Simulation summary

B3LYP-D4/C-PCM with no outer waters run on [Bi(NH3)4(H2O)4]³⁺ complex in water, distorted dodecahedral, singlet finished: shortest bond length from Bi to ammonia = 2.407 Å, longest bond length from Bi to ammonia = 2.524 Å, shortest Bi–O_w bond distance = 2.637 Å, largest Bi–O_w bond distance = 2.973 Å
HSE06 on r2SCAN geometries run on amorphous mixed oxide of indium, gallium and zinc in the atomic proportions 2:1:1, Zn atom (bonded to 4 O; 3.26 Å from the defect) at an O vacancy (charge 0; the missing O was bonded to 1 In and 2 Ga; nearest metals In at 1.5 Å, Ga at 1.7 Å, Ga at 2.8 Å, Zn at 3.2 Å and Zn at 3.3 Å) (remark: such values missed their lab check; a learned potential made the glass) finished: QCC C_Q for Zn-67 = -32.5 MHz
r2SCAN + Boltzmann transport with a constant mean free path run on Zr3As2 in Pnma, orthorhombic, structure optimized with r2SCAN, axes chosen so that a > c > b (remark: this method missed its lab check; a component's sign depends on the scattering that is assumed; the bands' parts of the mean Hall coefficient nearly cancel, so unequal scattering could change even its sign) finished: ordinary R_H at 295 K (H ∥ a, low-field limit, negative if electron-like) = 0.263 ×10⁻¹⁰ m³/C, low-field ordinary Hall constant at 295 K for a field applied along the b direction (positive if hole-like) = -17.7 ×10⁻¹⁰ m³/C, low-field ordinary Hall coefficient R_H at 295 K for B ∥ c = 8.29 ×10⁻¹⁰ m³/C, orientationally averaged weak-field ordinary Hall coefficient at 295 K = -3.05 ×10⁻¹⁰ m³/C
PBEsol ΔSCF on r2SCAN+rVV10 geometries run on hydroxylated (0001) surface of α-Al2O3 with a bridging OH density of 15.3 nm⁻², Mg atom (bonded to 5 C, and to 2 O of the surface) of intact adsorbed MgCp2, coverage 0.73 × 10¹⁴ cm⁻² (remark: not checked against measurements; partly dissociated, with a bond stretched by over 18%) finished: core-level Mg 2p3/2 binding-energy shift (relative to Mg bonded to 10 C in gaseous MgCp2) = -1.56 eV
rev-vdW-DF2 on r2SCAN+rVV10 geometries run on amorphous HfSiO4, reaction Si-O + H2 → Si-H + H-O of one molecule with one Si-O bond, lowest found in a search over such bonds (remark: the same calculation in r2SCAN+rVV10 missed its lab check on reaction energies; a learned potential made the glass; the search is unsure in glasses with a metal; the attacked bond doesn't fully break) finished: product-state energy with the free molecule plus empty glass as the zero of energy (negative = more stable) = 0.26 eV
HSE06 ΔSCF on r2SCAN+rVV10 geometries run on amorphous SiO2 with 4.1 Si-CH3 per nm², surface Si atom (bonded to 3 O, and to Cl of the adsorbate; 1.3 Å below the adsorbate-free surface's top heavy atom) beside reacted SiCl4 (split into Cl3Si (on O) and Cl (on Si)), coverage 0.69 per nm² (remark: its lab check passed, but had no case like this; one small patch, and a learned potential made the glass; other products may be lower) finished: Si 2p3/2 XPS binding energy referred to the vacuum level of the surface before adsorption and calibrated to a single measured peak = 108.11 eV, Si 2p3/2 CLS relative to the substrate component = 0.01 eV
ωB97M-V/SMD//B3LYP-D4 with no outer waters run on [TiF4(H2O)2] species in an aqueous medium, octahedral structure, 2S + 1 = 1 finished: smallest Wiberg bond order among the Ti–F bonds = 0.74, maximum Ti–F bond order (Wiberg) = 0.83, titanium–water Wiberg bond order (WBO) = 0.29
PBE0-D3(BJ)/SMD//B3LYP-D4 run on Ga–O bond cleavage in Ga(OH)2(H2O)-OGa(OH)2(H2O) (Ga2O3 cluster model) by HF2⁻ and NH4⁺ in aqueous solution, 3 extra explicit H2O, [preassociated etchant] = 1 M, via initial coordination of the entering group to the metal (remark: this method missed its lab check; includes the metal's uptake of water; the metal may hold too few waters; forms with a further bridge, which can be much lower, were left out) finished: ΔG of the product complex vs. separated reactants (25 °C) = -27.4 kJ/mol
r²SCAN run on diamond cubic silicon, silicon vacancy neighboring hydrogen in an interstitial position (V(Si)–H(i)), charge-state-specific ground-state geometry finished: relaxation volume for q = +1, E_F at the VBM = -3.1 Å3, Ω_rel for q = +1 with E_F at the conduction-band minimum = -6.0 Å3, strain derivative of the defect formation energy, dE_f/dε, for biaxial tension in the (001) plane, q = +1, E_F at the VBM = 24 meV/%, lowest slope of formation energy vs. tensile strain among defect orientations, uniaxial stress along [110], charge +1, Fermi level at the valence band maximum = -39 meV/%, max ∂E_form/∂ε for [110] uniaxial stress, tension positive, maximum taken over orientations, charge state q = +1, ε_F = VBM = 61 meV/%
ωB97M-V//PBE0-D3(BJ) run on gas-phase reaction ReO3(OiPr) → ReO3(OH) + propene (remark: not checked against measurements) finished: ΔH^‡(298 K), single step = 179.5 kJ/mol, one-step activation free energy at 298 K and 1 bar = 176 kJ/mol, one-step activation free energy at 500 K and 1 bar = 174 kJ/mol, one-step activation free energy at 700 K and 1 bar = 173 kJ/mol
r²SCAN run on monoclinic hafnia, ruthenium in an interstitial position (Ru(i)), spin state with total moment 1 μB for defect charge -1 and 0 μB for defect charge -2 (remark: one charge is never the lowest (negative U); the host also self-traps holes; such energies were too low in their lab check) finished: vertical emission energy for radiative capture of a hole by the defect in charge state -2 = 2.92 eV
optB88-vdW//rev-vdW-DF2 run on decomposition of adsorbed CH3CH2C to adsorbed CH3CHC and adsorbed H on the silicon-terminated (10-11) face of hexagonal MoSi2 (remark: not checked against measurements) finished: reaction energy with each species adsorbed separately = -0.21 eV